First-principles data

Q: What does PET-MAD-S 1.6 (machine-learned potential) give for SnGe6Se3S2Te2 [Imm2] (at 4 GPa)?
A: The volume is 22.6 Å³ per atom.